B2 RuTi (space group Pm-3m), (110) surface, 10.8 Å film by PET-OMat-S (machine-learned potential) => surface energy σ 2.5 J/m2
Li2GeWO6 (space group No. 148), (11-20)-oriented surface, 7.6 Å film by PET-OMAD-S (machine-learned potential) => surface energy σ 1.2 J/m2